Calculated properties

Ru(0001) (clean surface), reaction RuO4 → RuO3* + O* at a full inhibitor layer of HCOOH (bound by HCOOH → CHO2* + ½ H2; 7.6 per nm²), 1.57 nm² cell
functional: optB88-vdW//r²SCAN+rVV10
remark: not checked against measurements; other bonds change too
reaction energy with the products still adsorbed, referenced to the separated reactants: -0.64 eV

the reaction N2H4* + F* → NH2NH* + HF* on Mo/N-terminated β-Mo2N(001)
functional: rev-vdW-DF2
remark: not checked against measurements
energy of reaction with all species adsorbed separately: 0.77 eV

elementary step MoO2Br2* + * → MoO2Br* + Br* on Mo(111)
functional: RPBE//rev-vdW-DF2
remark: this method puts whole depositions too far uphill
energy of reaction with all species adsorbed separately: -0.69 eV

OH(a) → H(a) + O(a) dissociation step on the Si-terminated (112) facet of tetragonal MoSi2
functional: RPBE//rev-vdW-DF2
remark: not checked against measurements
energy of reaction with all species adsorbed separately: 0.15 eV

decomposition of chemisorbed or physisorbed Al(CH2CHCH2)I2 to surface-bound Al(CH2CHCH2)I and I on Al/Ir-terminated IrAl(110)
functional: rev-vdW-DF2
remark: this method puts whole depositions too far uphill
energy of reaction with all species adsorbed separately: -0.08 eV

methylated a-SiO2 (SiOCH model) with 2.8 Si-CH3 and 1.4 OH per nm², reaction AcOH → OAc* + H* (by O-H scission, opening one of the surface's Si-O bonds; AcOH = acetic acid), 1.45 nm² cell
functional: ωB97M-V//r²SCAN+rVV10
remark: not checked against measurements; one patch of a glass that a learned potential made; the slab may have a lower form
reaction energy with the products still adsorbed, referenced to the separated reactants: -0.12 eV

reaction step from Al(CH3)3F* and RhF5* to Al(CH3)2F* and Rh(CH3)F5* on the Rh(111) facet
functional: r²SCAN+rVV10//rev-vdW-DF2
remark: this method puts whole depositions too far uphill; a bond is so stretched that an adsorbate may be little more than its pieces; a pose with a barely broken bond is lower; the energy of spin polarization is rev-vdW-DF2's; the slab's lower magnetic state isn't used
energy of reaction with all species adsorbed separately: -0.75 eV

reaction Al(CH3)2(Cp)* → Al(CH3)2* + (Cp)* on Al-terminated θ-CuAl2(001)
functional: r²SCAN+rVV10//rev-vdW-DF2
remark: this method puts whole depositions too far uphill
energy of reaction with all species adsorbed separately: -0.17 eV

reaction CH* → C* + H* on Ni/Si-terminated NiSi(010) (axes b < a < c)
functional: optB88-vdW//rev-vdW-DF2
remark: not checked against measurements
energy of reaction with all species adsorbed separately: 0.47 eV

dissociation of adsorbed SiF3N(CH3)2 into adsorbed N(CH3)2 and SiF3 on the Si-terminated NiSi2(111) surface
functional: optB88-vdW//rev-vdW-DF2
remark: not checked against measurements
energy of reaction with all species adsorbed separately: -0.45 eV

loss of one I atom from adsorbed SiIN(CH3)2 to the surface, forming SiN(CH3)2* and I*, on Si-terminated WSi2(112) in the tetragonal phase
functional: rev-vdW-DF2
remark: not checked against measurements
energy of reaction with all species adsorbed separately: -0.16 eV

decomposition of chemisorbed or physisorbed Ti(NH3)I4 to surface-bound Ti(NH2)I4 and H on N/Ti-terminated TiN(100)
functional: optB88-vdW//rev-vdW-DF2
remark: this method puts whole depositions too far uphill
energy of reaction with all species adsorbed separately: 0.69 eV